| Formula | Symmetry | System | Functional | Remark | Result |
|---|---|---|---|---|---|
| ordered inverse spinel Zn₂SnO₄ | P4₁22 | substitutional iridium on the tin site (IrSn) | DD-RSH-CAM | - | ZPL for capture of a valence-band hole (initial charge state 0) 2.44 eV; Franck–Condon shift for hole capture at charge 0 0.86 eV; average vibrational quantum for hole capture by a center of charge 0 68 meV; S (Huang–Rhys, lower bound) for h⁺ capture at q = 0 12.7; classical barrier ΔEb for non-radiative hole capture in the 0 charge state 0.72 eV; PL peak position for radiative hole capture by the 0 charge state 1.58 eV |
| an extra Ni atom in amorphous SiO2 with one OH group to six Si | - | charge -1, Fermi level at mid-gap, mean over cells' lowest sites | DD-PBE0 on r2SCAN geometries | not checked against measurements; the glass is a bond-switching model; the glass settled further in some cells | solution energy relative to an isolated Ni atom 1.51 eV |
| RuSi | Pm3̄m | vacancy-mediated scandium diffusion, substitutional on the Si site, paired with V_Si | optB86b-vdW on r2SCAN geometries | not checked against measurements; activation energies built on it missed their lab check | barrier to long-range 3D migration 3.22 eV; energy of the highest solute–vacancy exchange transition state above the lowest-energy solute–vacancy pair 3.22 eV |
| TaF adsorbed on the Si-terminated (101̄2) face of TaSi₂ after preadsorption of 2.6 SiCl species per nm² | - | supercell area of 1.53 nm² | r2SCAN+rVV10//rev-vdW-DF2 | the same calculation in rev-vdW-DF2 missed its lab check on clean surfaces | energy of formation from Ta(s), HF(g) and H₂(g) -2.31 eV; ΔE_ads relative to the clean surface (positive = weaker adsorption) -0.48 eV |
| HfZrO₄ | Pc | carbon-titanium pair (CO–TiHf), polar orthorhombic phase, Hf and Zr in alternate (001) planes, charge -1, spin 1/2, on the O site with 2 Hf and 1 Zr at a mean 2.11 Å, about C1 symmetry, nucleus: O with 2 Hf at 2.04 to 2.15 Å and 1 Zr at 2.15 Å, 2.72 Å from the atom with the most spin | r2SCAN on HSE06 geometries | this charge is never the stable one; in a test radical the isotropic part was over 25% off the all-electron value | isotropic part of the ¹⁷O hyperfine tensor -20.0 MHz; anisotropic ¹⁷O hyperfine coupling constant b (A∥ = a + 2b) -6.79 MHz |
| zircon (ZrSiO₄) | - | platinum interstitial (Ptᵢ) | HSE06 | a further charge may be stable; a lower state may be missing; a charge may not be stable; the carriers may be the host's own; this method missed its lab check | lowest stable defect charge state -3 e |
| monolayer of MoS₂ with S replaced by Cl at 1.4 per nm² | - | recoil ejection of Cl from the surface, single recoil event of 3.066 eV, outermost Cl knocked outward at 0° to the surface normal, 3 Cl-Mo bonds to the substrate, 1.40 nm² supercell at 0 K | r2SCAN molecular dynamics | the fragment may still share charge with the slab where its flight was stopped | surface-normal KE of Cl (t = 14.46 fs) 2.47 eV; surface-normal KE of Cl (t = 27.32 fs) 1.95 eV; surface-normal KE of Cl (t = 44.92 fs) 1.44 eV; surface-normal KE of Cl (t = 65.51 fs) 1.02 eV; surface-normal KE of Cl (t = 85.65 fs) 0.75 eV; surface-normal KE of Cl (t = 115.37 fs) 0.59 eV |
| gaseous SiCl(NMe2) | - | name: chloro(dimethylamido)silicon | binary-encounter-Bethe (BEB) theory on Hartree-Fock orbitals with an ωB97M-V threshold | this method missed its lab check | maximum total electron-impact ionization cross section 13.8 Å² |
| hydroxylated hexagonal La2O3(0001), with 10.0 OH per nm² | - | Si atom (in Cl5Si2; bonded to 3 Cl and Si, and to O of the surface) of the adsorbed product of the step O-H* + Si2Cl6 → O-Si(SiCl3)Cl2* + HCl (SiCl3 = trichlorosilyl), coverage 0.83 per nm² | r2SCAN+rVV10 | one of several forms of this termination; the surface is metastable, as it has a lower form; the product may have lower forms | length of the shortest silicon–chlorine bond 2.14 Å; largest bond length d(Si–Cl) 2.17 Å; silicon–silicon bond length 2.35 Å; Si–O bond length to the surface 1.78 Å; vertical distance above the highest heavy atom of the adsorbate-free surface 1.9 Å |
| InP:Ga (F-43m, [Ga] = 1.2×10²¹ cm⁻³, 6.25% of the In sublattice) | - | periodic dopant array, charge state q = 0, cell fixed to the undoped r2SCAN+rVV10 lattice, no SOC | r2SCAN | not checked against measurements | EV(doped) − EV(undoped) with the host cores aligned -0.015 eV; retained spectral weight at the valence band maximum (VBM) 99 %; VBM weight on Ga 1.1 %; dopant-induced CB edge shift (host-core reference) -0.055 eV; spectral weight PKm(k) of the conduction band edge state 99 %; projection of the CBM state onto Ga 3.4 % |
| hydroxylated α-Al₂O₃(0001) with 15.3 bridging OH per nm² | - | reaction O-H* + AlMe2Cl → O-AlMe2* + HCl (first ligand exchange), cell area 1.37 nm² | r2SCAN+rVV10 | the saddle may be that of another motion | transition-state shift in the cell's outward dipole with respect to the surface before the reaction step -0.87 e Å |
| amorphous multicomponent oxide with In, Ga and Zn cations in a mole ratio of 1:1:2 | - | Zn atom (neighbours O at 1.84, 1.85 and 1.99 Å; nearest metal Ga at 2.96 Å; 2.58 Å from the defect) at an O vacancy (charge +2; the missing O was bonded to 2 Ga and 1 Zn; nearest metals Zn at 2.6 Å, Ga at 2.9 Å, Ga at 3.0 Å, Zn at 3.1 Å and Zn at 3.2 Å) | r2SCAN | not checked against measurements; a learned potential made the glass; includes a lasting rearrangement of the glass; without the cell's charged background, about 0.2 eV higher per unit of positive charge; with the core hole its sign may differ | initial-state Zn 1s core-level binding energy shift relative to the Zn average in the defect-free film 0.80 eV; initial-state Zn 1s core-level binding energy shift relative to the same atom in the defect-free structure 1.24 eV |